DFT results

Within r²SCAN+D3(BJ), the point defect As_P in BaSiP2O8 [C2/m, #12] (1 out of 8) is found to have a substitution energy E_sub of 4.3 eV.
Within DSH, beryllium oxide (BeO) [P4_2/mnm, #136] is found to have a computed maximum gap around the Fermi energy of 11.13 eV and a computed HOMO-LUMO energy gap ΔEHL of 11.13 eV. When BeO (P63mc) is measured, the band gap is 10.6 eV.